DFT results

Formula, Space group, System, Functional, Remark, Result
Ba4O10Sc3, "I4/mmm, no. 139", -, r²SCAN, -, electronic DOS in a window of about ±0.4 eV centered on the Fermi energy 0.970 states/eV per atom
CSi2, "P2/m, no. 10", "(010) face, 7.7-Å-thick slab", HSE, -, calculated energy gap 0.00 eV
N3Nb2Ti, "P-6m2, no. 187", "(11-20) face, 8.7-Å-thick slab", rev-vdW-DF2, -, electronic DOS in a window of about ±0.2 eV centered on the Fermi energy 0.593 states/eV per atom
Ti3TaMo8, Immm, "(001) surface, 4.8 Å film", HSE, doubtful: it includes the strain energy of another functional's geometry, surface energy γ 3.95 J m⁻²
ordered Mg0.5Hg0.5S, "R-3m, no. 166", "neutral S interstitial, 28 atoms per supercell, pure elements as reference", PET-OMAD-S (machine-learned potential), -, defect formation enthalpy ΔH_f 1.13 eV
Al6Co2Ni3Ru, "Pmm2, no. 25", -, MACE-MPA-0 (machine-learned potential), -, volume per atom 12.2 A^3/atom
CdPbSeTe, "P1, no. 1", -, rVV10, -, calculated largest energy gap near the Fermi level 0.292 eV; calculated occupied-unoccupied gap 0.292 eV
FeNiO6Sr2, "Fm-3m, no. 225", "Mn at the Fe position, sublattice concentration 1/4", GGA-PBEsol, -, electronic DOS in a window of about ±0.4 eV centered on the Fermi energy 0.598 states/eV per atom; largest local magnetic moment (spin contribution) 2.484 μ_B
Bi2OS2, "Cmc21, no. 36", -, GGA-PBEsol, -, median optical transition energy E_med 3.517 eV
AlAs4Ga5P2, "C2/m, no. 12", -, r²SCAN, -, average distance from Al to its 6 nearest neighbors 2.599 Å; average distance from Ga to its 6 nearest neighbors 2.635 Å
Y2CoMnO6, P21/c, "(010) surface, 5.6 Å film", GGA-PBEsol, -, net magnetic moment μ 0.60 μB per atom
ordered Mo0.5W0.5Pt2, "Pmmn, no. 59", -, DFT-LDA, doubtful: it includes the strain energy of another functional's geometry, heat of formation -0.39 eV/atom